DFT results

Task: estimate the r2SCAN ΔSCF on r2SCAN+rVV10 geometries result for a surface Mo atom (bonded to H and 10 Mo, and to 2 C and Mo of the adsorbate; 0.1 Å above the adsorbate-free surface's top heavy atom) beside reacted Mo(C6H6)2 (split into C12H11Mo (on Mo) and H (on Mo)) on bare Mo(110) (coverage 0.89 per nm²) (remark: its lab check passed, but had no case like this; other products may be lower).
Answer: binding energy E$_{b}$ of the molybdenum 3d5/2 level with respect to the Fermi energy after calibration to one experimental line 227.99 eV, Mo 3d5/2 core-level shift with respect to the substrate line 0.10 eV, Mo 3d5/2 CLS in the initial-state approximation, relative to the substrate peak 0.24 eV and Mo 3d5/2 XPS shift due to final-state effects, measured from the substrate's own peak -0.14 eV

Task: estimate the a collision-limit estimate on CCSD(T)//PBE0-D3(BJ) result for the gas-phase reaction LaF2 → LaF + F (remark: not checked against measurements).
Answer: common logarithm of an upper bound on the high-pressure-limit rate constant in s⁻¹ at 200 °C -53.3, common logarithm of an upper bound on the high-pressure-limit rate constant in s⁻¹ at 300 °C -41.4 and common logarithm of an upper bound on the high-pressure-limit rate constant in s⁻¹ at 400 °C -32.9

Q: What does a collision-limit estimate on ωB97M-V//PBE0-D3(BJ) give for the gas-phase reaction Zr(MeCp)I3 → Zr(MeCp)I2 + I (remark: not checked against measurements)?
A: The common logarithm of an upper bound on the high-pressure-limit rate constant in s⁻¹ at 200 °C is -15.2, the common logarithm of an upper bound on the high-pressure-limit rate constant in s⁻¹ at 300 °C is -9.5 and the common logarithm of an upper bound on the high-pressure-limit rate constant in s⁻¹ at 400 °C is -5.5.

Q: What does harmonic transition-state theory on r2SCAN+rVV10//rev-vdW-DF2 give for the reaction Si(CH3)2(N(C(CH3)(NCH3))(CH3))* → Si(CH3)(N(C(CH3)(NCH3))(CH3))* + CH3* on Ru(0001) (remark: the same calculation in rev-vdW-DF2 missed its lab check on barriers)?
A: The log10 k$_{fwd}$ (s⁻¹) at 200 °C is 9.0, the log10 k$_{fwd}$ (s⁻¹) at 300 °C is 9.7, the log10 k$_{fwd}$ (s⁻¹) at 400 °C is 10.3 and the log10 of the reverse rate coefficient in s⁻¹ per surface site at 300 °C, for unit coverages of the reacting species is 3.5.

Task: estimate the harmonic transition-state theory on rev-vdW-DF2 result for the surface reaction Al(C$_{2}$H$_{5}$)$_{3}$* + TiCl$_{4}$* → Al(C$_{2}$H$_{5}$)$_{3}$Cl* + TiCl$_{3}$* on the Al-terminated γ-TiAl(110) surface (remark: this method missed its lab check on barriers).
Answer: log10 of the site-normalized forward rate constant in s⁻¹ at unit coverages, 200 °C 2.1, log10 of the site-normalized forward rate constant in s⁻¹ at unit coverages, 300 °C 4.1, log10 of the site-normalized forward rate constant in s⁻¹ at unit coverages, 400 °C 5.5 and log10 of the reverse rate coefficient in s⁻¹ per surface site at 300 °C, for unit coverages of the reacting species 6.5

Task: estimate the PBEsol + Kubo-Greenwood result for boron atoms randomly occupying silicon lattice sites in TiSi$_{2}$ (Fddd) (Si-site fraction 9%, overall site fraction 6.2/100, no phonons, direction-averaged) (remark: not checked against measurements).
Answer: ρ$_{res}$ 19.1 μΩ cm and concentration-normalised residual resistivity of the defects 3.1 μΩ cm per % of sites

Q: What does HSE06 on r2SCAN+rVV10 geometries give for a vacuum-separated ZrO$_{2}$ (001) slab containing 6 cation planes and constructed from the non-centrosymmetric orthorhombic structure (space group Pca2_1) (polar c axis, 1 NH$_{3}$ adsorbed on each surface per 27 Å² cell, surfaces labeled by the as-cut polarization) (remark: not checked against measurements)?
A: The polymorph energy of the bulk from which the slab was cut, measured from the monoclinic (P21/c) bulk is 62.7 meV per cation.

Task: estimate the HSE06 result for interstitial Al in zinc-blende GaP (F-43m) (remark: a lower state may be missing; a further charge may be stable; this method missed its lab check).
Answer: highest stable charge q 3 e

Task: estimate the HSE06 on r2SCAN geometries result for a Zn atom (neighbours O at 1.91, 1.99, 2.09 and 2.26 Å; H at 1.81 Å; nearest metal Zn at 2.81 Å; 1.81 Å from the defect) at an O vacancy holding one H (charge +1; as H on metal; the missing O was bonded to 2 In, 1 Ga and 1 Zn; nearest metals In at 2.1 Å, Zn at 2.2 Å, Ga at 2.2 Å, In at 2.8 Å and Ga at 3.3 Å) in InGaZnO$_{4}$ (amorphous, quench rate = 3 K/ps) (remark: such values missed their lab check; a learned potential made the glass; includes a lasting rearrangement of the glass).
Answer: ⁶⁷Zn NQCC (C_Q) 22.9 MHz and EFG tensor asymmetry 0.55

Task: estimate the harmonic transition-state theory on optB88-vdW//rev-vdW-DF2 result for the reaction Ti(N(CH3)2)2(NH)* + H* → Ti(N(CH3)2)(NH)* + HN(CH3)2* on N/Ti-terminated TiN(100) (remark: the same calculation in rev-vdW-DF2 missed its lab check on barriers; the saddle is only one stage's, and another may be higher; DFT didn't follow the whole path).
Answer: log10 of the site-normalized forward rate constant in s⁻¹ at unit coverages, 200 °C -4.6, log10 of the site-normalized forward rate constant in s⁻¹ at unit coverages, 300 °C -1.3, log10 of the site-normalized forward rate constant in s⁻¹ at unit coverages, 400 °C 1.0 and log10 of the reverse rate coefficient in s⁻¹ per surface site at 300 °C, for unit coverages of the reacting species 6.2

Task: estimate the a collision-limit estimate on CCSD(T)//PBE0-D3(BJ) result for the gas-phase reaction AlMe2(NH2) → AlMe(NH2) + Me (remark: not checked against measurements).
Answer: common logarithm of an upper bound on the high-pressure-limit rate constant in s⁻¹ at 200 °C -20.0, common logarithm of an upper bound on the high-pressure-limit rate constant in s⁻¹ at 300 °C -13.3 and common logarithm of an upper bound on the high-pressure-limit rate constant in s⁻¹ at 400 °C -8.6

Task: estimate the HSE06-D3(BJ)//r2SCAN+rVV10 result for the reaction O-[C3H9Si]* + TaCl5 → O-TaCl4* + [C3H9Si]Cl at a full inhibitor layer of (dimethylamino)trimethylsilane (bound by SiMe3(NMe2) + H* → SiC3H9* + C2H7N; 2.8 per nm²) on amorphous SiO$_{2}$ with 4.1×10¹⁴ OH/cm² (surface cell area 1.45 nm²) (remark: not checked against measurements; one patch of a glass that a learned potential made; the slab has a lower form).
Answer: reaction energy from the separated reactants to the adsorbed products -0.26 eV and reaction energy including product desorption, relative to the separated reactants -0.63 eV